| formula | space group | system | method | remark | result |
|---|---|---|---|---|---|
| monoclinic HfO2 | P21/c | Lu on Hf's site next to S on O's site, charge +3, on the O site with 3 Hf at 2.04 to 2.14 Å, atom: Lu with 6 O at 2.08 to 2.33 Å and 1 S at 2.79 Å, part of the defect | HSE06 ΔSCF on r2SCAN geometries | such values missed their lab check, which had only other elements | Lu 4d BE shift referenced to the lutetium-on-hafnium defect with charge -1 1.54 eV |
| a-InGaZnO (In:Ga:Zn = 10:1:1) | - | O atom (bonded to 2 In, 1 Ga and 1 Zn at 1.89 to 2.42 Å), quenched sample no. 6, free of defects | r2SCAN with semicore states | such values missed their lab check; a learned potential made the glass | ¹⁷O quadrupolar coupling constant C_Q 4.05 MHz |
| wurtzite gallium nitride | P6_3mc, no. 186 | defect pair of a nitrogen vacancy defect and a sulfur substitutional on nitrogen, charge +1, spin 1/2, about C1 symmetry, nucleus: S with 4 Ga at 2.26 to 2.34 Å, part of the defect, 3.61 Å from the atom with the most spin | r2SCAN on HSE06 geometries | the isotropic part lacks core polarization | ³³S Fermi contact hyperfine coupling -1.68 MHz; anisotropic ³³S hyperfine parameter b (A∥ = a + 2b) -0.37 MHz |
| SiH2(NEt2)2 adsorbed on 4H-SiC(0001), with one H on each top Si atom | - | molecular adsorption, coverage 0.64 nm⁻² | HSE06-D3//r2SCAN+rVV10 | not checked against measurements | adsorbate binding energy Eb (more negative = stronger binding) -0.67 eV |
| reaction SiH4* + Cl* → SiH3* + HCl* on Si-terminated MnP-type RhSi(011) (axes b < a < c) precovered with 8.8 Cl per nm² | - | slab cell with a surface area of 1.58 nm² | RPBE//rev-vdW-DF2 | DFT didn't follow the whole path; it binds differently on the clean surface | ΔEa,app (covered − clean), with gas-phase reference states 1.71 eV |
| surface reaction Ru(acac)2(CO)2* -> Ru(acac)(CO)2* + acac* on the (10-15) surface of Ru precovered with 5.9 Si per nm² | - | 1.69 nm² cell, acac: acetylacetonate | harmonic transition-state theory on r2SCAN+rVV10//rev-vdW-DF2 | the same calculation in rev-vdW-DF2 missed its lab check on clean surfaces' barriers; DFT didn't follow the whole path; may be too fast, as any rise to the separated fragments isn't counted | log10 of the forward rate constant in s⁻¹ at 200 °C 4.3; log10 of the forward rate constant in s⁻¹ at 300 °C 5.9; log10 of the forward rate constant in s⁻¹ at 400 °C 7.0; log10 of the reactive uptake coefficient per gas-surface collision at T = 300 °C 0.0 |
| a-InGaZnO (In:Ga:Zn = 1:3:6) | - | O atom (bonded to 1 In and 3 Zn; 2.70 Å from the defect) at an O vacancy (charge 0; the missing O was bonded to 3 In and 1 Zn; nearest metals In at 2.0 Å, Zn at 2.4 Å, In at 2.5 Å, In at 2.5 Å and In at 3.0 Å) | r2SCAN | such values missed their lab check; a learned potential made the glass; it may ionize in a larger cell | ¹⁷O quadrupolar coupling constant C_Q -2.26 MHz; EFG asymmetry parameter η 0.72 |
| interstitial F in amorphous In-Ga-Zn oxide (In:Ga:Zn = 1:1:2) | - | charge -1, as a fluoride ion, with F bonded to In at 2.14 Å, In at 2.22 Å, In at 2.36 Å, Zn at 2.42 Å | r2SCAN | a learned potential made the glass | highest harmonic vibrational frequency of the defect atoms (host fixed) 404 1/cm; atoms-in-molecules (AIM) charge on that fluorine atom -0.80 e |
| monoclinic zirconia | P2_1/c, no. 14 | defect pair of a tantalum substitutional on zirconium and a scandium substitutional on zirconium, charge 0, atom: Ta with 7 O at 1.94 to 2.24 Å, part of the defect | PBEsol ΔSCF on r2SCAN geometries | such values missed their lab check, which had only other elements; the frozen core may make Ta's shifts 10 to 20% too large | Ta 4f BE shift referenced to the tantalum-on-zirconium defect with charge +1 -0.23 eV |
| Si-doped wurtzite ZnO with Si on 4.17% of cation sites and charge-compensating vacancies on 4.17% of cation sites | - | zero stress, one Zn44Si2O48 SQS supercell, coherent switching path through the planar layered-hexagonal structure | HSE06 on r2SCAN+rVV10 geometries | - | computed band gap (at the transition state) 2.6 eV |
| zincite (zinc oxide) | - | defect pair of a sodium substitutional on zinc and an aluminum substitutional on zinc, charge 0, C1 symmetry, local vibrational mode: the 7th highest of 7, in a phonon gap | r2SCAN | - | fraction of the mode's kinetic energy on one O atom 1.75 Å from the defect Al atom 0.02; inclination to the c axis of the motion of the aluminum atom in the defect 15 degrees |
| the aqueous cleavage of the Ti-N bond of Ti(NH2)3-NHTi(NH2)3 (a cluster model of a nitrogen-rich nitride of Ti) by water | - | 3 further explicit waters, in pure water, hydrolysis | ωB97M-V/SMD//B3LYP-D4 | this method missed its lab check; the metal has fewer neighbors than in many solids, so may react far more easily than its film; the metal may hold too few waters; ωB97M-V's barriers on metals are below measured ones; forms with a further bridge, which can be much lower, were left out | ΔG‡ component at 25 °C from the electronic energy in vacuum 98.2 kJ mol⁻¹; continuum solvation component of the Gibbs free energy barrier at 25 °C -66.7 kJ mol⁻¹; ΔZPE‡ at 25 °C -2.1 kJ mol⁻¹; ΔH‡_thermal (25 °C, excl. ZPE) -1.3 kJ mol⁻¹; entropic contribution (−TΔS‡) to the Gibbs free energy of activation at 25 °C 1.8 kJ mol⁻¹ |
| LiNbO3-type lithium tantalate | - | boron substitutional on lithium, each chemical potential set to the energy per atom of the pure element | HSE06 | not checked against measurements | E_form (EF at midgap) 0.09 eV |
| wurtzite AlN alloyed with Mg and Zr at 8.33% and 8.33% of the cation sites, respectively | - | (0001) epitaxial film, biaxial strain of +2%, alloy modelled by one Al40Mg4Zr4N48 SQS, spatially uniform P reversal passing through hexagonal BN-like layers | r2SCAN+rVV10 | - | mean anion–cation relative displacement 1.036 Å; effective charge per anion over the polarisation reversal path -3.03 e |
| Zn transport along the coincidence interface of Mo(110) with β-Si3N4(0001) | - | domain-matched at 15:2 surface unit cells, 19.5° twist, Si3N4 carrying strains of 3.6% and 1.5% | RPBE | the same calculation in r2SCAN missed its lab check; an idealized interface | Ea along [-111], with any defect formation energy included 3.48 eV; Ea along [1-12], with any defect formation energy included 3.48 eV; activation energy difference relative to bulk diffusion, along the easiest direction -0.44 eV; effective boundary activation energy with segregation, Qgb + E_seg, minus the bulk activation energy (lowest-Q direction) -1.18 eV |
| tantalum disilicide (TaSi2) | P6_222, no. 180 | C40-type, sheared along [-12-10] on the (0001) plane, remaining stresses relaxed to zero | r2SCAN | - | bond length d of the most stretched Si–Si pair at a shear strain of 17.5% 2.748 Å; bond length d of the most stretched Si–Si pair at a shear strain of 20% 2.785 Å; bond length d of the most stretched Si–Si pair at a shear strain of 20.5% 2.790 Å; bond length d of the most stretched Si–Si pair at a shear strain of 21% 2.792 Å; bond length d of the most stretched Si–Si pair at a shear strain of 21.4% 2.798 Å; bond length d of the most stretched Si–Si pair at a shear strain of 21.9% 2.787 Å |
| monoclinic gallium oxide | - | calcium substitutional on gallium, at the Ga site with 6 O neighbors (average distance 2.00 Å), spin moment 1 μB in the 0 charge state and 0 μB in the -1 charge state | HSE06 | from an extrapolated curve; such values missed their lab check | energy released on relaxing charge state 0 from the equilibrium geometry of charge state -1 to its own 0.91 eV; Huang–Rhys factor in charge state 0, starting from the geometry of charge state -1 25 |
| NiO (100) surface, no adsorbates | - | etch step SF4(g) → F (on 1 Ni) + SF3 (on 2 Ni and 1 O), with the surface's Ni-O parted (SF4 breaking its S-F bond), 1.38 nm² slab cell | r2SCAN+rVV10 | not checked against measurements; no Hubbard U; the path starts from an adduct; the saddle covers only a later part of the step | ΔE‡ relative to the adsorbed state 0.55 eV; saddle-point energy relative to the separated reactants -0.62 eV; Ea,overall (largest rise from any state to a later one) 0.55 eV |
| cubic dysprosium oxide | - | cadmium substitutional on dysprosium, 8a site, CN = 6 (O), d_avg = 2.28 Å | r2SCAN | this charge state isn't settled | Bader charge of the Cd atom in charge state +1 1.39 e; Bader charge of the Cd atom in charge state -1 1.28 e; Bader charge of the Cd atom in charge state -3 0.13 e |
| cubic diamond (carbon) | - | selenium at a substitutional site, defect charge +1, spin moment 1 μB, 1×10²⁰ defects per cm³, phonon-electron scattering not included | PBEsol (partly with r2SCAN force constants) + T-matrix and Boltzmann transport | the same calculation in r2SCAN missed its lab check on dopants that give free carriers; leaves out scattering by the defect's spin or reorientation; from a small supercell, whose images affect the defect strongly | mean phonon relaxation rate due to defect scattering at 4 THz 99 ns⁻¹; mean phonon relaxation rate due to defect scattering at 6 THz 100 ns⁻¹; mean phonon relaxation rate due to defect scattering at 8 THz 480 ns⁻¹; mean phonon relaxation rate due to defect scattering at 12 THz 180 ns⁻¹; mean phonon relaxation rate due to defect scattering at 16 THz 160 ns⁻¹; mean phonon relaxation rate due to defect scattering at 24 THz 140 ns⁻¹ |
| glassy Y2Si2O7 | - | reaction Si-O + HF → Si-F + H-O of one molecule with one Si-O bond, at one 1.58 Å bond between the attacked Si (bonded to 4 O) and the leaving O (bonded to 1 Si and 2 Y, at 99° and 158° to the bond), selected for its low transition state | PBE0-D3(BJ) on r2SCAN+rVV10 geometries | the same calculation in r2SCAN+rVV10 missed its lab check on reaction energies; a learned potential made the glass; other bonds change too; the search is unsure in glasses with a metal; the molecule splits at another bond first; the attacked bond doesn't fully break | energy of reaction from the separated gas molecule and glass, negative when energetically favored -0.37 eV |
| indium gallium zinc oxide (ZnInGaO4) | R3m, no. 160 | boron substitutional on indium, ordered model, defect charge +3, 1 unpaired electron, B relaxed off-centre, carriers not scattering phonons, 1·10²⁰ defects/cm³, direction-averaged value | PBEsol (partly with r2SCAN force constants) + T-matrix and Boltzmann transport | the same calculation in r2SCAN missed its lab check on dopants that give free carriers; the defect's scattering is probably a little low; leaves out scattering by the defect's spin or reorientation; the real, disordered material conducts heat much less well | lattice thermal conductivity at room temperature with defect scattering from force-constant changes only 13.9 W/mK |
| CH3(ads) → CH2(ads) + H(ads) on NbSi2(10-12) (Si termination, Si precoverage 11.7 nm⁻²) | - | slab cell with a surface area of 1.53 nm² | harmonic transition-state theory on optB88-vdW//rev-vdW-DF2 | the same calculation in rev-vdW-DF2 missed its lab check on clean surfaces' barriers; the layer has a lower arrangement that the search missed | log10 of the forward rate constant in s⁻¹ at 200 °C -4.0; log10 of the forward rate constant in s⁻¹ at 300 °C -1.0; log10 of the forward rate constant in s⁻¹ at 400 °C 1.1; log10 of the reverse rate coefficient in s⁻¹ per surface site at 300 °C, for unit coverages of the reacting species -1.7 |
| ligand redistribution Ta(CH3)3Cl2(g) + GeH4(g) → TaH(CH3)2Cl2(g) + GeH3CH3(g) | - | - | r2SCAN-D4//ωB97X-D3(BJ) | not checked against measurements | enthalpy barrier at 298 K with respect to the free reactants on the singlet potential energy surface 142.7 kJ mol⁻¹ |
| Ti-doped polar orthorhombic HfO2 (Pca2₁) with Ti on 12.5% of cation sites | - | epitaxially strained to the (111) plane of the polar phase at -2% biaxial strain, in its own lowest-energy orientation, single Hf28Ti4O64 SQS | r2SCAN+rVV10 | - | volume per cation 31.73 Å^3; average in-plane normal stress, (σ1 + σ2)/2, tension positive -8.8 GPa |
| SiH3N(CH3)2* dissociation to SiH2N(CH3)2* + H* on the (112) face of Si-terminated tetragonal MoSi2 carrying 1.8 C6H6 per nm² | - | slab cell with a surface area of 1.65 nm² | r2SCAN+rVV10//rev-vdW-DF2 | the same calculation in rev-vdW-DF2 missed its lab check on clean surfaces' barriers; the barrier may be too high, as the path starts above the reactants' lowest state; any barrier to entering the layer is left out | energy of the activated complex relative to the reactant in the gas phase -0.11 eV |
| silicon (Si) | Fd-3m, no. 227 | Si interstitial at the 90° Shockley partial dislocation, Burgers vector 1/6⟨112⟩, line along ⟨110⟩, glide plane (111), core structure: glide set, with the single-period reconstruction, one defect per 15.4 Å of line | dielectric-dependent r2SCAN hybrid on r2SCAN geometries | the same calculation in r2SCAN missed its lab check; may include the metastable core's own relaxation | binding energy to the dislocation (positive = attractive) for a mid-gap Fermi level, charge state 0 at the core and +2 in the bulk 2.09 eV |
| the reaction CN* → C* + N* on Al/Co-terminated CoAl(110) precovered with 3.3 I per nm² | - | 0.91 nm² cell | RPBE//rev-vdW-DF2 | - | activation energy from the adsorbed reactant 2.63 eV; ETS − E(separately adsorbed products) 1.94 eV; ΔEa,app (covered − clean), with gas-phase reference states 0.25 eV |
| SiO2/Si(001) stack | - | Si atom (bonded to 4 Si at 2.34 to 2.36 Å; 3.0 Å from the defect's centre; 6.5 Å into the Si from the interface) at interstitial H (charge +1; 7.0 Å into the Si from the interface) in a stack | PBEsol ΔSCF on HSE06 geometries | atoms' shifts narrowly missed their lab check; one small model of the interface; the frozen core made Si's shifts 12% too large in test molecules | Si 2p core-level binding-energy shift ΔEB from the average peak position inside the pristine silicon 0.37 eV; initial-state contribution to the Si 2p core-level shift relative to the mean line position inside the defect-free Si 0.37 eV; contribution of final-state effects to ΔEB(Si 2p), measured from the mean EB inside the Si without the defect 0.00 eV |
| amorphous SiO2 with a surface OH density of 4.1 nm⁻² | - | band of the O-H stretch of hydrogen-bonded OH bonded to Si (one mode per cell) at the reacting site after the step O-H* + O-Si(nPr)Cl2* → (O)2Si(nPr)Cl* + HCl (earlier: Si(nPr)Cl3 binds at O-H and loses Cl as HCl), 1.5 nm² per periodic cell | PBEsol | one small patch, and a learned potential made the glass; the product may have lower forms | avg. bond length (stretching bonds) 0.985 Å |
| bare Si0.5Ge0.5(100) in the p(2×2) buckled-dimer reconstruction | - | etch step (*Ge)(*GeF)(*Si)SiF → the surface without it + SiF2(g) (SiF2 leaving, with its neighbour's F; once the site has reacted with 1 F2), A_cell = 1.22 nm² | HSE06-D3(BJ)//r2SCAN+rVV10 | not checked against measurements; for the first to leave a perfect terrace; it's only for a move to another site; one random arrangement of the alloy | ΔE_rxn to the adsorbed (pre-desorption) products 2.69 eV |
| wurtzite BeO containing 4.17 at.% zinc relative to total cations | - | zero stress, one Be46Zn2O48 SQS supercell, coherent switching path through the planar layered-hexagonal structure | r2SCAN+rVV10 | not checked against measurements | ferroelectric switching barrier 286.0 meV per formula unit; energy difference between the reversed and initial states at fixed dopant positions 0.0 meV per formula unit |